Calculated properties

BiMgZn [#12] / r2SCAN+rVV10 / calculated Eg: 0.0 eV
Ta3Ru5B2 [P4/mbm], (110) surface, ending in half a plane of Ru over B / r2SCAN meta-GGA / WF: 4.2 eV
(212̄)-oriented S₅Ta₃ surface [#1], terminated by 2 Ta (out of 5 Ta), with 5 S beneath / r2SCAN meta-GGA / WF: 3.6 eV
(001)-oriented AgSr₄Zn₃ surface [#25], Sr-terminated, with Ag beneath / r2SCAN meta-GGA / WF: 2.4 eV
Ca₄N₄Si [#14], silicon antisite on the nitrogen site, crystallographic site 4e, x/a = 0.4, y/b = 0.53, z/c = 0.6 / HSE06 hybrid DFT (remark: further charges may be stable) / double donor level (2+/+) above Ev: 0.63 eV / double donor level (2+/+) below Ec: 1.83 eV / donor level (+/0) above Ev: 1.48 eV / donor ionization energy (+/0): 0.98 eV / acceptor ionization energy (0/−): 1.77 eV / acceptor level (0/−) below Ec: 0.70 eV
BeHgTe₂ [#122], beryllium interstitial / r2SCAN+rVV10 with HSE06 band edges (remark: further charges may be stable) / transition level (2+/0) above Ev: 0.74 eV / transition level (2+/0) below Ec: 1.17 eV
CdMgTe₂ [#26], neutral missing cadmium atom, at the Cd-rich extreme / r2SCAN+rVV10 / formation enthalpy: 3.3 eV
O₂Ti-II [#60], chlorine substitutional on oxygen / HSE06 hybrid DFT (remark: further charges may be stable) / donor level (+/0) above Ev: 3.62 eV / donor ionization energy (+/0): 0.58 eV
N₄NbTi₃ [#221], dilute Cu dopant / r2SCAN meta-GGA (remark: it replaces Nb; with a chemical potential of -1.65 eV for the replaced atom) / E_sol relative to the pure solute element: 1.20 eV
(001)-oriented Cr₂O₆Te surface [#136], terminated by a half-occupied layer of TeO₂, with CrO₂ beneath, from the bulk band edges / r2SCAN+U / electron affinity: 4.0 eV
(010)-oriented double perovskite CrMn₂O₆Sb surface, terminated by 2 O, with MnO beneath, from the bulk band edges / HSE06 hybrid DFT / electron affinity: 2.7 eV
BaCuF4 [Cmc21], (110) surface, ending in F over Ba, from the bulk band edges / HSE06 hybrid DFT / ionization energy: 6.5 eV
Mo₂O₉SbY [#15], fluorine substitutional on oxygen, crystallographic site 8f, atomic coordinates (0.08, 0.01, 0.9) / HSE06 hybrid DFT / donor level (+/0) above Ev: 2.59 eV / donor ionization energy (+/0): 1.64 eV / acceptor ionization energy (0/−): 3.94 eV / acceptor level (0/−) below Ec: 0.29 eV
MgCd4Te5 [R3m], interstitial Cd / HSE06 hybrid DFT (remark: further charges may be stable) / double donor level (2+/+) above Ev: 1.47 eV / double donor level (2+/+) below Ec: 0.31 eV / donor level (+/0) above Ev: 1.64 eV / donor ionization energy (+/0): 0.14 eV
(110)-oriented AlO₄V₂ surface [#141], terminated by a half-occupied layer of Al, with V₂O₄ beneath / r2SCAN meta-GGA / Δz of surface Al (positive away from the slab center): 0.04 Å
Nb₀.₇₅Cr₀.₂₅B₂ [#191], disordered solid solution / r2SCAN meta-GGA / mixing enthalpy: 5.7 meV atom⁻¹ / alloy interaction parameter: 0.091 eV per shared site / mass per unit volume: 6.41 g/cm3 / excess volume over the linear Vegard interpolation between end members: 1.6 %